{"compound": "an As dangling bond (backed by two Ga and one In) near the interface of Al2O3 on In0.5Ga0.5As(110)", "system": "1.1 Å into the In0.5Ga0.5As from interface 2, the lower (110) face of In0.5Ga0.5As against Al2O3, total charge 0, reaction: As-H → bare As + H in a nearby bond", "method": "r²SCAN + harmonic transition-state theory", "remark": "one path at one site in one model; only H's modes are counted; no tunnelling; not checked against measurements", "kinetic isotope effect on the forward rate, hydrogen over deuterium (at 125 °C)": 2.8, "kinetic isotope effect on the forward rate, hydrogen over deuterium (at 400 °C)": 1.9}
{"compound": "interfacial Si dangling bond with two Si and one Ge neighbours at HfO2/SiO2 on Si0.75Ge0.25(001) coherently strained to Si", "system": "0.4 Å into the Si0.75Ge0.25 from interface 1, the upper (001) face of Si0.75Ge0.25 against SiO2, total charge 0, reaction: Si-H + HF → Si-F + H2", "method": "r²SCAN + harmonic transition-state theory", "remark": "one path at one site in one model; only H's modes are counted; no tunnelling; not checked against measurements", "kinetic isotope effect on the forward rate, hydrogen over deuterium (at 125 °C)": 2.6, "kinetic isotope effect on the forward rate, hydrogen over deuterium (at 400 °C)": 1.9, "kinetic isotope effect on the reverse rate, hydrogen over deuterium (at 125 °C)": 2.1, "kinetic isotope effect on the reverse rate, hydrogen over deuterium (at 400 °C)": 2.0}
{"compound": "unsaturated bond on a Si atom bonded to three other Si atoms, close to the interface of HfSiO4 on Si(001)", "system": "0.6 Å into the Si from interface 1, the upper (001) face of Si against HfSiO4, total charge 0, reaction: Si-H → bare Si + H on a nearby anion", "method": "r²SCAN + harmonic transition-state theory", "remark": "one path at one site in one model; only H's modes are counted; no tunnelling; the same calculation in HSE06 missed its lab check", "kinetic isotope effect on the forward rate, hydrogen over deuterium (at 125 °C)": 2.2, "kinetic isotope effect on the forward rate, hydrogen over deuterium (at 400 °C)": 1.8}
{"compound": "vacant O site near the interface of orthorhombic-phase Hf0.5Zr0.5O2(100) on amorphous SiO2", "system": "3.0 Å into the orthorhombic Hf0.5Zr0.5O2 from interface 1, total charge +2, reaction: H in the O vacancy + H on a nearby anion → the vacancy + H2", "method": "r²SCAN + harmonic transition-state theory", "remark": "one path at one site in one model; the reactants have a lower arrangement; only H's modes are counted; no tunnelling; not checked against measurements", "kinetic isotope effect on the forward rate, hydrogen over deuterium (at 125 °C)": 2.6, "kinetic isotope effect on the forward rate, hydrogen over deuterium (at 400 °C)": 1.9}
{"compound": "N dangling bond (backed by two Si) near the interface of Si4O5N2 on Si(001)", "system": "3.7 Å into the amorphous Si4O5N2 from interface 2, total charge +1, reaction: N-H → bare N + H on a nearby anion", "method": "r²SCAN + harmonic transition-state theory", "remark": "one path at one site in one model; a carrier stays in the bands, so the reacting atoms have another charge; only H's modes are counted; no tunnelling; not checked against measurements", "kinetic isotope effect on the forward rate, hydrogen over deuterium (at 125 °C)": 2.7, "kinetic isotope effect on the forward rate, hydrogen over deuterium (at 400 °C)": 2.0}
{"compound": "V_O near the SiO2/Si0.5Ge0.5(001) interface, Si0.5Ge0.5 strained to Si", "system": "5.7 Å into the amorphous SiO2 from interface 1, total charge 0, reaction: Si-Si + H2 → Si-H + H-Si", "method": "r²SCAN + harmonic transition-state theory", "remark": "one path at one site in one model; the reactants have a lower arrangement; only H's modes are counted; no tunnelling; not checked against measurements", "kinetic isotope effect on the forward rate, hydrogen over deuterium (at 125 °C)": 2.3, "kinetic isotope effect on the forward rate, hydrogen over deuterium (at 400 °C)": 2.1}
{"compound": "N dangling bond (backed by three Si) near the interface of Si3N4 on Si(111)", "system": "5.2 Å into the amorphous Si3N4 from interface 1, total charge 0, reaction: N-H + H′2 → N-H′ + HH′", "method": "r²SCAN + harmonic transition-state theory", "remark": "one path at one site in one model; only H's modes are counted; no tunnelling; not checked against measurements", "kinetic isotope effect on the forward rate, hydrogen over deuterium (at 125 °C)": 4.3, "kinetic isotope effect on the forward rate, hydrogen over deuterium (at 400 °C)": 3.0, "kinetic isotope effect on the reverse rate, hydrogen over deuterium (at 125 °C)": 4.3, "kinetic isotope effect on the reverse rate, hydrogen over deuterium (at 400 °C)": 3.0}
{"compound": "O vacancy close to the GaN(0001)/HfO2 interface", "system": "2.5 Å into the amorphous HfO2 from interface 1, the Ga face, (0001), of GaN against HfO2, total charge +1, reaction: H in the O vacancy → the vacancy + H on a nearby anion", "method": "r²SCAN + harmonic transition-state theory", "remark": "one path at one site in one model; only H's modes are counted; no tunnelling; not checked against measurements", "kinetic isotope effect on the forward rate, hydrogen over deuterium (at 125 °C)": 2.2, "kinetic isotope effect on the forward rate, hydrogen over deuterium (at 400 °C)": 1.7}